Simulation summary

In the lab, bulk C (diamond II, Fd-3m) shows a band gap of 5.47 eV. We ran HSE06@PBE on a (110) slab of cubic diamond (C) (5.0 Å film, hydrogen-capped) and found that its calculated band gap is 3.19 eV.
When Ti4Ni4SiGe3 (Pm) is calculated with DFT-PBE, the volume is 13.8 Å³ per atom.
We ran DFT (LDA) on a neutral Zn vacancy (site 1 of 3) in MgZn3O4 (Cm) (under -2.4% of biaxial strain in the (11-20) plane, 32-atom cell, from the pure elements) (remark: doubtful: it includes the strain energy of another functional's geometry) and found that its formation energy is 6.32 eV.
We ran DFT-PBEsol on K2Li8TaNbO10 (P1) and found that its energy of mixing from KLi4NbO5 and KLi4TaO5 in the P-1 structure is -0.083 meV/atom.